Calculated properties

Q: What does HSE06 give for GaAl3N4 (Pm)?
A: The assured DOS mass m_d* for holes from HSE06 is 2.47 m0.

Q: What does HSE06 give for ZrOTe (P4/nmm)?
A: The assured DOS mass m_d* for holes from HSE06 is 0.51 m0 and the average effective mass of holes parallel to the layers from HSE06 is 0.319 m0.

Task: estimate the HSE06 result for arsenopyrite-type RhP2 (P21/c).
Answer: assured DOS mass m_d* for holes from HSE06 0.68 m0